Crystal; Case; Functional; Remark; Result
Xe + Ba system (two neutral atoms in free space); lowest electronic state found, relative to the separated-atom limit; scalar-relativistic CCSD(T); not checked against measurements; "interaction energy (2.6 Å apart) 2.650 eV; interaction energy (2.8 Å apart) 1.463 eV; interaction energy (3 Å apart) 0.827 eV; interaction energy (3.25 Å apart) 0.435 eV; interaction energy (3.5 Å apart) 0.251 eV; interaction energy (3.75 Å apart) 0.155 eV"
hydroxylated α-cristobalite SiO2(101) (single silanols, 4.9 OH/nm²); "Mo atom (in C8H18MoN2; bonded to 2 N, and to O of the surface) of the adsorbed product of the step O-Mo(NtBu)2(NMe2)* + H → O-Mo(NtBu)2* + HNMe2 (earlier: Mo(NtBu)2(NMe2)2 binds at O-H and loses NMe2 as HNMe2), areal coverage of 0.61 per square nanometer"; HSE06 ΔSCF on r2SCAN+rVV10 geometries; "its lab check passed, but had no case like this; its calibration, in a metal, may not carry over; the product may have lower forms; about the mean of a spin-split line; less sure for a transition metal in a compound"; core-level Mo 3d5/2 binding energy (from the vacuum level of the adsorbate-free surface, calibrated to one measured line) 236.18 eV